wurtzite aluminum nitride [P63mc], complex formed by magnesium on the aluminum site and boron on the aluminum site, minimum-energy configuration at every charge state | HSE06 (remark: not checked against measurements) | relaxation volume (charge +1, Fermi level at the valence band top): 1.5 Å³ | relaxation volume (charge +1, Fermi level at the conduction band bottom): 8.5 Å³ | slope of the formation energy with tensile biaxial strain in the (001) plane (charge +1, Fermi level at the valence band top): -9 meV/% | slope of the formation energy with tensile strain under uniaxial stress along [100] (charge +1, Fermi level at the valence band top, minimum over orientations): -34 meV/% | slope of the formation energy with tensile strain under uniaxial stress along [100] (charge +1, Fermi level at the valence band top, maximum over orientations): 58 meV/%
F-43m 3C-SiC with 1.56% In occupancy of the C site (7.6×10²⁰ cm⁻³), periodic dopants in the neutral charge state, lattice vectors of the r2SCAN-relaxed undoped host, spin-orbit effects omitted | TASK on r2SCAN geometries (remark: not checked against measurements) | computed mean energy of the lowest minority-spin impurity band in the gap (above the valence band edge): 1.55 eV | computed bottom of the lowest minority-spin impurity band in the gap (above the valence band edge): 1.40 eV | computed top of the lowest minority-spin impurity band in the gap (above the valence band edge): 1.93 eV | filling of the lowest minority-spin impurity band in the gap: 98 % | share on In of the lowest minority-spin impurity band in the gap: 31 % | share on In's neighbors of the lowest minority-spin impurity band in the gap: 26 %